Computed values

derived from the RPA on formation and cohesion (on PBEsol's orbitals) predicts that CuS2 (space group Pnnm) has a ΔE<sub>f</sub> per S atom (RPA) of -0.23 eV.